Computed values

monoclinic LaY5As5P (Cm) was studied in BEEF-vdW (remark: doubtful: it includes the strain energy of another functional's geometry), where its energy of mixing from LaY5As6 and LaY5P6 in the C2/m structure equals 2.408 meV/atom.